formula & system & method & remark & ¹⁷O quadrupolar coupling constant C_Q [MHz] \\
\hline
amorphous indium gallium oxide with an atomic In:Ga ratio of 1:2 & O atom (bonded to 1 In and 2 Ga; 3.84 Å from the defect) (the higher in coupling of 2 such) at an O vacancy (charge +2; the missing O was bonded to 1 In and 2 Ga; nearest metals Ga at 2.0 Å, Ga at 2.1 Å, In at 2.2 Å, Ga at 3.3 Å and Ga at 3.5 Å) & HSE06 on r²SCAN geometries & such values missed their lab check; a learned potential made the glass & 4.31 \\
amorphous indium gallium zinc oxide with an atomic ratio of In:Ga:Zn = 2:3:1 & O atom (bonded to 1 In and 2 Ga; 2.86 Å from the defect) at interstitial H (charge -1; as a hydroxyl; nearest metals Ga at 2.4 Å, Ga at 2.5 Å, In at 2.6 Å, Ga at 2.8 Å and In at 3.2 Å) & HSE06 on r²SCAN geometries & such values missed their lab check; a learned potential made the glass; the structure isn't a minimum in HSE06; metals trap two of the electrons, and in HSE06 such forms are almost never as stable as charge +1 & 4.37 \\
amorphous indium gallium zinc oxide with an atomic ratio of In:Ga:Zn = 3:2:1 & O atom (bonded to 1 Ga and 2 Zn; 3.74 Å from the defect) at an O vacancy holding one H (charge +1; as H on metal; the missing O was bonded to 2 In and 1 Ga; nearest metals In at 1.9 Å, In at 2.1 Å, Ga at 2.7 Å, Ga at 3.1 Å and Ga at 3.4 Å) & LAK on r²SCAN geometries & such values missed their lab check; a learned potential made the glass & 5.06 \\
amorphous indium gallium oxide with an atomic In:Ga ratio of 1:5 & O atom (bonded to 3 Ga; 3.53 Å from the defect) at interstitial H (charge -1; as H on metal; nearest metals Ga at 1.5 Å, Ga at 2.7 Å, Ga at 2.8 Å, Ga at 2.9 Å and Ga at 3.1 Å) & HSE06 on r²SCAN geometries & such values missed their lab check; a learned potential made the glass; usually not the lowest form at this charge & 5.24 \\